First-principles data

We ran DFT (r2SCAN) on interstitial W in rhombohedral BaTiO3 [R3m] (remark: the guest may have taken a host atom's site; this charge state isn't settled) and found that its distance from the W atom to its nearest neighbour, O (charge +6) is 1.83 Å, its distance from the W atom to its nearest neighbour, O (charge +5) is 1.84 Å, its distance from the W atom to its nearest neighbour, O (charge +3) is 1.88 Å and its distance from the W atom to its nearest neighbour, O (charge +2) is 1.89 Å.
We ran hybrid DFT (HSE06) on Wᵢ in B-Nb₂O₅ [C2/c] and found that its distance from the W atom to its nearest neighbour, O (charge +2) is 1.95 Å and its distance from the W atom to its nearest neighbour, O (charge 0) is 2.05 Å.
We ran DFT (r2SCAN) on W_Be in bromellite (BeO) and found that its distance from the W atom to its nearest neighbour, O (charge 0) is 1.98 Å, its displacement of the W atom from the lattice site (charge 0) is 0.41 Å, its distance from the W atom to its nearest neighbour, O (charge -1) is 1.98 Å, its displacement of the W atom from the lattice site (charge -1) is 0.55 Å, its distance from the W atom to its nearest neighbour, O (charge -2) is 1.85 Å and its displacement of the W atom from the lattice site (charge -2) is 0.51 Å.